Q: What does r2SCAN+D3(BJ) give for a two-dimensional crystal of Cu2TeBr6 (R-3, rhombohedral) (2 layers thick)?
A: The electron effective mass m* is 0.44 m_0.

Q: What does DFT-PBEsol give for Fe11BrO16 (Pmm2, orthorhombic) (remark: doubtful: the cell isn't fully relaxed)?
A: The density of states within about 0.4 eV of the Fermi energy is 0.793 states/eV per atom, the spin polarization near E_F is -72.81 % and the largest local magnetic moment (spin contribution) is 3.631 μ_B.

Q: What does PET-OMAD-S (machine-learned potential) give for ScPd7Ga2 (I4/mmm, tetragonal) (remark: without LO-TO splitting)?
A: The maximum zone-center phonon frequency (no LO-TO splitting) is 244 cm-1.

Task: estimate the hybrid DFT (HSE06) result for a (110) slab of Mg3TiNi4 (P4/mmm, tetragonal) (d_slab = 10.5 Å) (remark: doubtful: it includes the strain energy of another functional's geometry).
Answer: E_surf 1.5 J/m2

Q: What does PET-OMat-S (machine-learned potential) give for a (010) slab of IrNi5 (Amm2, orthorhombic) (d_slab = 5.1 Å)?
A: The E_surf is 2.4 J/m2.

Q: What does hybrid DFT (HSE06) give for ordered Cs0.5Rb0.5SbS2 (C2, monoclinic)?
A: The theoretical energy gap is 2.6 eV.

Q: What does rVV10 give for substitutional palladium on the iridium site (Pd_Ir) in UIrSi3 (I4mm, tetragonal) (1/5 substitution)?
A: The density of states within about 0.4 eV of the Fermi energy is 1.006 states/eV per atom, the spin polarization near E_F is 62.19 %, the net spin magnetization integrated over the cell is 12.17 μ_B and the largest local magnetic moment (spin contribution) is 2.172 μ_B.

Task: estimate the DFT-PBEsol result for the (110) surface of Ni3AgAl4 (P4/mmm) (8.1 Å film).
Answer: work function Φ 4.7 eV

Task: estimate the r2SCAN+SOC result for a (110) slab of RuIr3 (P4/mmm, tetragonal) (d_slab = 7.6 Å).
Answer: E_surf 3.2 J/m2

Task: estimate the DFT-PBEsol result for O substituting for C (site 3 of 5) in HfZr3MoC5 (R3m) (1 in 15).
Answer: ΔE_sub -4.4 eV

Task: estimate the DFT (r2SCAN) result for a (100) slab of BaAgBi (P4/nmm, tetragonal) (d_slab = 10.0 Å).
Answer: theoretical minimum direct band gap 0.310 eV

Task: estimate the hybrid DFT (HSE06) result for Ra2ScSbO6 (Fm-3m, cubic).
Answer: cell length a 8.299 Å

Task: estimate the PET-OMat-S+D3(BJ) (machine-learned potential) result for the (010) surface of Ga5NPAs3 (Cm) (5.7 Å film).
Answer: E_surf 0.9 J/m2

Q: What does BEEF-vdW give for a (110) slab of TiMnRhGe (F-43m, cubic) (d_slab = 6.3 Å)?
A: The largest local magnetic moment (spin contribution) is 2.924 μ_B.

Q: What does DFT-PBEsol give for a (11-20) slab of NiSnBi (R-3m, rhombohedral) (d_slab = 8.5 Å) (remark: doubtful)?
A: The density of states within about 0.2 eV of the Fermi energy is 0.463 states/eV per atom.

Q: What does DFT-PBEsol give for substitutional platinum on the nickel site (Pt_Ni) in ZrNiB4 (Cmmm, orthorhombic) (1/4 substitution)?
A: The density of states within about 0.4 eV of the Fermi energy is 0.289 states/eV per atom.

Task: estimate the r2SCAN+rVV10 result for a neutral palladium vacancy (V_Pd) (site 5 of 5) in MnPd14Ga (P4/mmm, tetragonal) (32 atoms/cell).
Answer: density of states within about 0.4 eV of the Fermi energy 1.043 states/eV per atom, spin polarization near E_F -7.28 % and largest local magnetic moment (spin contribution) 4.287 μ_B

Task: estimate the DFT (r2SCAN) result for a (11-20) slab of Co3PtNi2 (P3m1, trigonal) (d_slab = 7.7 Å).
Answer: density of states within about 0.2 eV of the Fermi energy 0.875 states/eV per atom, spin polarization near E_F -65.08 % and largest local magnetic moment (spin contribution) 2.147 μ_B

Task: estimate the DFT (LDA) result for substitutional antimony on the phosphorus site (Sb_P) (site 3 of 4) in AlB3P4 (R3m, rhombohedral) (1/16 substitution) (remark: doubtful: it includes the strain energy of another functional's geometry).
Answer: ΔE_sub 2.0 eV

Task: estimate the vdW-DF-cx result for a sheet of Zr3S2Se4.
Answer: VBM depth below vacuum 5.7 eV

Task: estimate the HSE06+BSE result for the (111) surface of Mg2RuH6 (Fm-3m) (3.8 Å film).
Answer: electron–hole binding energy of the lowest direct excitonic state 2.157 eV and first bright exciton energy E_X 3.809 eV

Q: What does DFT (LDA) give for ordered InGa0.5Al0.5NP (P1, triclinic) (remark: doubtful: it includes the strain energy of another functional's geometry)?
A: The enthalpy of formation is -0.4 eV/atom.

Task: estimate the r2SCAN+D3(BJ)-ATM result for a (101) slab of CsRu2As2 (I4/mmm, tetragonal) (d_slab = 7.7 Å).
Answer: density of states within about 0.2 eV of the Fermi energy 0.686 states/eV per atom

Task: estimate the hybrid DFT (HSE06) result for a neutral rhodium vacancy (V_Rh) in YRhGa (Pnma, orthorhombic) (24 atoms/cell).
Answer: density of states within about 0.4 eV of the Fermi energy 0.448 states/eV per atom